According to PBE0-D3(BJ)//ωB97X-D3(BJ), gaseous GaMe2(OPh) (name: dimethyl(phenoxo)gallium) (remark: not checked against measurements) has a vertical ionization energy of 7.92 eV, an AIE of 7.41 eV, an EA_adiab of 0.48 eV and a vertical detachment energy of the anion of 1.52 eV.
According to rev-vdW-DF2, the reaction Mo((CH3)3CN)* → Mo(CH3C(CH2)(CH3)N)* + H* on Si-terminated tetragonal MoSi2(112) (remark: this method missed its lab check; the barrier may be too low, as DFT didn't follow the whole path) has an activation energy from the adsorbed reactant of 1.04 eV.
At the ωB97M-V//ωB97X-D3(BJ) level, gaseous LuI (name: lutetium monoiodide) shows a spin multiplicity of the lowest electronic state of 1.
At the RPBE//rev-vdW-DF2 level, splitting of CH3CH(CH3)NCHCHNC(CH2)CH3* into CH3CH(CH3)NCHCHN* + CH3CCH2* on the mixed nickel/silicon-terminated NiSi(111) surface (remark: not checked against measurements) shows a surface reaction energy ΔE, each adsorbate in its own cell of -0.45 eV.
At the r2SCAN + a Boltzmann size-effect model level, PtIn2 [Fm-3m] ((110) top surface, current in that plane and perpendicular to [1-10], single crystal with fully diffuse surfaces) (remark: not checked against measurements; its bulk resistivity comes from a calculation that missed its lab check) shows a resistivity of a 5 nm wide square wire at 295 K of 23.8 uOhm cm, a resistivity of a 10 nm wide square wire at 295 K of 15.0 uOhm cm and a resistivity of a 20 nm wide square wire at 295 K of 10.4 uOhm cm.
At the HSE06 on r2SCAN geometries level, an In atom (bonded to 6 O; 3.11 Å from the defect) at an O vacancy holding two H (charge 0; as two H on metals; the missing O was bonded to 2 In and 1 Ga; nearest metals Ga at 1.9 Å, In at 2.0 Å, In at 2.5 Å, Zn at 3.1 Å and Ga at 3.4 Å) in amorphous phase of InGaZnO4 (3 K/ps quench) (remark: such values missed their lab check, which had only other elements; a learned potential made the glass) shows a quadrupole coupling constant C_Q of ¹¹⁵In of 225 MHz.
At the ωB97M-V/C-PCM//B3LYP-D4 level, Si–Si bond cleavage in the SiGe cluster model SiH2(OH)-Si(SiH3)(GeH3)2 by OH⁻ in aqueous solution (3 more waters included explicitly, 1 mol dm⁻³ etchant, proceeds directly with no adduct) (remark: this method missed its lab check) shows a Gibbs free energy barrier at 25 °C (largest rise from the reactants or any preceding minimum) of 63.5 kJ mol⁻¹ and a log10 of the per-bond transition state theory rate in s⁻¹ at 25 °C in 1 M etchant of 1.7.
At the B2GP-PLYP-D3(BJ)//ωB97X-D3(BJ) level, the gas-phase dissociative electron attachment e⁻ + FeCpH(CO)2 → FeH(CO)2⁻ + Cp (remark: not checked against measurements; the double hybrid and the other functionals disagree) shows a 0 K thermochemical limit for the reaction of 3.84 eV.
At the LC-ωPBE-D3(BJ)/SMD//B3LYP-D4 level, the aqueous cleavage of the Hf-O bond of Hf(OH)3-OY(OH)2(H2O) (a cluster model of doped or mixed HfO2) by HF with H3O⁺ (explicit solvation by 3 extra waters, 1 molar etchant in preassociated form, bond from metal to entering group formed first) (remark: this method missed its lab check; the metal has fewer neighbors than in many solids, so may react far more easily than its film; the metal may hold too few waters; ωB97M-V's barriers on metals are below measured ones; forms with a further bridge, which can be much lower, were left out) shows a Gibbs free energy barrier at 25 °C (largest rise from the reactants or any preceding minimum) of 43.3 kJ mol⁻¹ and a log10 of the per-bond transition state theory rate in s⁻¹ at 25 °C with 1 M preformed etchant complex of 5.2.
According to r2SCAN+rVV10, an unsupported (010) nanosheet comprising 3 cationic layers of orthorhombic Pca21-HfO2 (c as the polar axis, unpassivated) (remark: not checked against measurements; it may have no barrier to the lower form; only metastable; the k-mesh can miss a band edge) has an electron affinity (E_vac − bulk E_C), higher-E_vac face of 3.12 eV and a χ (bulk CBM, lower-E_vac side) of 2.90 eV.
According to DD-r2SCAN, bromine at the oxygen position (BrO) in quartz (silicon dioxide) [P3_221] (most stable configuration of each charge state) (remark: not checked against measurements) has an Ω_rel for q = +1 with E_F at the valence-band maximum of 22.1 Å³, a relaxation volume at charge +1, Fermi level at the bottom of the conduction band of 42.8 Å³, a dE_f/dε_∥ ((001) biaxial strain, tension positive, charge state +1, E_F = E_VBM) of -87 meV/%, a dE_f/dε for uniaxial stress ∥ [100] (ε > 0 in tension, q = +1, E_F = E_VBM, min. over orientations) of -70 meV/% and a maximum strain derivative of the defect formation energy over orientations, uniaxial tension along [100], charge state +1, Fermi level at the VBM of -20 meV/%.
At the transition-state theory on ωB97M-V//r2SCAN+rVV10 level, the reaction N-[C4H8O]* + Ru(EtCp)2 → N-Ru(EtCp)* + [C4H8O]EtCp* (Ru(EtCp)2 = bis(ethylcyclopentadienyl)ruthenium) at a full inhibitor layer of butanal (bound by butanal → C4H8O*; 0.9 per nm²) on a-Si3N4 with 4.3 NH2/nm² and 4.3 NH/nm² (surface cell area 1.16 nm², p = 10 Pa) (remark: not checked against measurements; a structure isn't fully relaxed; from a constrained structure, not a true saddle; its edge-sharing tetrahedra may be unusually reactive; one patch of a glass that a learned potential made; the final products' energy is unknown; the slab has a lower form; with estimated vibrations) shows a log10 of the net rate per site in s⁻¹ at 150 °C, for this reaction in the absence of competing ones of -63.6, a log10 of the net rate per site in s⁻¹ at 250 °C, for this reaction in the absence of competing ones of -51.7 and a log10 of the net rate per site in s⁻¹ at 350 °C, for this reaction in the absence of competing ones of -43.6.
At the a mean-field microkinetic model on r2SCAN+rVV10//rev-vdW-DF2 (worse than guessing on published processes) level, the Ir(C2H4)2Cp/NH3/H2 thermal ALD process for Ir on Ir(111) (doses: 10 Pa for 2 s then 100 Pa for 10 s then 100 Pa for 10 s, with 5 s purges) (remark: this model missed its lab check; the model has no sink for the precursor's carbon, so any that stays limits growth; no growth of Ir; that may be false, as this functional puts deposition too far uphill; not yet steady) shows a net Ir growth per cycle at 200 °C of 0.10 atoms/nm².
At the RPBE//r2SCAN+rVV10 level, the reaction C3H9Si* + H2 → C3H10Si + H* at a full inhibitor layer of chlorotrimethylsilane (bound by SiMe3Cl → SiC3H9* + Cl*; 2.2 per nm²) on bare TiN(100) (1.78 nm² cell) (remark: r2SCAN+rVV10 missed its lab check on layers' densities and losses) shows an energy of the transition state with respect to the separated reactants of 0.88 eV, a largest step barrier relative to a minimum on the path of 0.50 eV, a ΔE_r for forming the adsorbed products from the non-interacting reactants of 0.03 eV, an overall energy change of reaction from isolated reactants to isolated products of -0.68 eV and an energy required to desorb the gaseous product of -0.71 eV.
According to ωB97M-V//ωB97X-D3(BJ), the loss of I⁻ from ZnFI on gas-phase electron attachment to leave neutral ZnF (remark: not checked against measurements) has a 0 K thermochemical limit for the reaction of 0.26 eV.
At the CCSD(T)//ωB97X-D3(BJ) level, the loss of F⁻ from GeFCl2 on gas-phase electron attachment to leave neutral GeCl2 (remark: not checked against measurements) shows a 0 K thermochemical limit for the reaction of -0.17 eV.
According to r2SCAN+rVV10, vacancy-compensated Ca-doped Pca2₁ Hf0.5Zr0.5O2, Ca on 3.12% of cation sites and vacancies on 1.56% of O sites (on a (001) polar-phase template at -2% epitaxial strain, in its own energetically favored orientation, one Zr16Hf15CaO63 quasirandom configuration) has a CN_eff(O) of 3.4 and a mean bond distance of O to its bonded neighbours of 2.134 Å.
According to r2SCAN, substitutional Al on Ir sites at the IrAl(110)/TaN(0001) interface (WC-type TaN, Ta-terminated) (interface supercell with 9:16 surface cells, twist 5.9°, TaN strain components -0.4% and -4.2%, 1 antisite atom per 1.14 nm²) (remark: not checked against measurements; an idealized interface, with no sites tried inside the TaN) has an E_seg at the most stable segregation site, relative to a substitutional site in bulk IrAl (negative if bound) of -0.60 eV.
At the ωB97M-V//ωB97X-D3(BJ) level, the gas-phase dissociation AlCl(OEt) → AlCl + OEt (remark: not checked against measurements; a structure keeps a stray imaginary mode) shows an energy required to break the bond at T = 0 K of 2.56 eV.
According to r2SCAN ΔSCF on r2SCAN+rVV10 geometries, a Cl atom (bonded to Si of the surface) of reacted ClF3 (split into Cl (on Si) and 3 × F (on Si)) on Si(100)-(2×1) slab with one OH at the same end of every dimer in a row and one H at the opposite end (θ = 0.85 nm⁻²) (remark: other products may be lower) has an E_B(Cl 2p3/2) (adsorbate-free surface E_vac = 0, calibrated to one experimental line) of 204.22 eV.
According to optB88-vdW//r2SCAN+rVV10, the reaction O-H* + MoO2Cl2 → O-MoO2Cl* + HCl on 4H-SiC(0001), with one OH on each top Si atom (0.98 nm² cell) (remark: not checked against measurements; on the hexagonally stacked one of this polytype's two terraces) has a ΔE_r for forming the adsorbed products from the non-interacting reactants of -0.66 eV, an overall energy change of reaction from isolated reactants to isolated products of -0.30 eV and an energy required to desorb the gaseous product of 0.36 eV.
At the ωB97X-D3(BJ) level, gaseous Rh(cod)⁻ (singlet, anion of: (1,5-cyclooctadiene)rhodium) (remark: a ground state's spin is unsure) shows a zero-point energy E_ZP of 4.866 eV.
At the r2SCAN+rVV10 level, the band of the Si-Si stretch of SiH3 bonded to Si (one mode per cell) at the reacting site after the step Si2H6(g) → Si2H5* + H* (at neighbouring atoms of two dimers in one row (bare Ge and bare Ge)) on clean (2 × 1) Ge(001) surface (cell covering 2.6 square nanometres) (remark: the product may have lower forms) shows an average length of the bonds undergoing the stretching vibration of 2.336 Å, a Cartesian force constant of the bonded pair projected onto the bond axis of 9.5 eV/Å² and a band composition (share of the assigned motion) of 78 %.
At the optB88-vdW//r2SCAN+rVV10 level, the reaction Ru(tmm)(CO)3 → Ru(tmm)(CO)2* + CO* (Ru(tmm)(CO)3 = tricarbonyl(trimethylenemethane)ruthenium) at a full inhibitor layer of butylamine (bound by BuNH2 → C4H10N* + ½ H2; 6.1 per nm²), less one molecule per cell, on bare Cu(111) (1.48 nm² cell) (remark: not checked against measurements; an unconfirmed saddle) shows an energy of the transition state with respect to the separated reactants of 2.50 eV, a surface reaction barrier starting from the adsorbed state of 3.21 eV and an inhibitor-induced shift in transition-state energy (inhibited minus uninhibited surface, each at its best site) of 2.54 eV.
At the ωB97M-V/SMD//B3LYP-D4 with 12 explicit outer waters and a learned potential's vibrations level, the aqueous conversion of [Ca(SO4)(H2O)5] (capped trigonal prismatic, singlet, ligand bound by 2 sulfuryl O) to [Ca(SO4)(H2O)7] (square antiprismatic, singlet, ligand bound by 1 sulfuryl O) (balanced by liquid water; ligand, in any protonation state: sulfate) (remark: not checked against measurements; unsure by about 10 kJ/mol) shows a ΔG°(25 °C) of 2.0 kJ mol⁻¹.
According to r2SCAN, substitutional N on the C site at the 30° Shockley partial dislocation in carbon [Fd-3m] (Burgers vector 1/6⟨112⟩, line along ⟨110⟩, glide plane (111), core structure: glide set, with its core atoms paired along the line, one defect per 10.1 Å of line) has a N nearest-neighbour distance at the dislocation core (q = 0) of 1.44 Å, a Löwdin Q(N), core site, charge state 0 of -0.24 e, a Hirshfeld magnetic moment of N at the dislocation core in charge state 0 of 0.05 Bohr magnetons, a core-centre distance of the minimum-energy site, charge 0 of 0.9 Å and an excess Voronoi volume of its most stable site in the clean dislocation core, for charge state 0 of 5.1 %.
According to r2SCAN-D4//ωB97X-D3(BJ), gaseous WF5(SH) (name: pentafluoro(sulfanyl)tungsten) (remark: not checked against measurements) has a vertical ionization energy of 10.87 eV, an AIE of 9.94 eV, an EA_vert of 2.43 eV, an EA_adiab of 2.91 eV and a vertical detachment energy of the anion of 3.30 eV.
According to DD-PBE0, a single O2 molecule in an interstitial position in amorphous 5:1 Ga-Zn oxide (site next to a void, relaxing at q = 0 to triplet O2 with no O–metal bonds, Fermi level at the CBM, referenced to gas-phase O2) (remark: a learned potential made the glass; not checked against measurements, and a related check on crystals missed; without dispersion; one site in one model) has a formation energy of the defect in the 0 charge state of 1.04 eV, a formation energy of the defect in the -1 charge state of -0.48 eV and a formation energy of the defect in the -2 charge state of -1.91 eV.
According to optB88-vdW//rev-vdW-DF2, the Ta(NH3)Cl3*-to-Ta(HCl)(NH2)Cl2* step on an ε-TaN(10-11) slab terminated by N atoms (remark: the same calculation in rev-vdW-DF2 missed its lab check) has an activation energy from the adsorbed reactant of 2.25 eV.
According to B2GP-PLYP-D3(BJ)//ωB97X-D3(BJ), the gas-phase dissociative ionization e⁻ + Al(vinyl)Cl2 → Al(vinyl)Cl + Cl⁺ + 2 e⁻ (remark: not checked against measurements) has a 0 K thermochemical limit for the reaction of 17.96 eV.
At the r2SCAN+rVV10 level, the reaction Si-O + HF → Si-F + H-O of one molecule with one Si-O bond in amorphous SiO_x (x = 1.5) in a supercell of composition Si44O66 (at one Si–O bond (1.65 Å) chosen for its low-lying transition state, where the attacked Si has 3 O and 1 Si neighbors and the leaving O has 2 Si neighbors and a bond angle of 136°) (remark: barely checked against measurements; the glass is a bond-switching model; probably about 0.2 eV too low, to judge by coupled cluster on molecules; the highest of 2 saddles) shows a transition-state energy relative to the gas-phase molecule and pristine glass of 0.31 eV and a barrier height from the molecule's lowest-energy configuration adjacent to the bond of 0.74 eV.
According to PBE0-D3(BJ)//ωB97X-D3(BJ), the metathesis reaction WF6 + SiH(CH3)3 → WHF5 + SiF(CH3)3 in the gas phase (remark: not checked against measurements; part of the path wasn't followed, so the barrier may be higher) has an enthalpic barrier at 298 K from infinitely separated reactants along the singlet reaction path of 79.0 kJ mol⁻¹.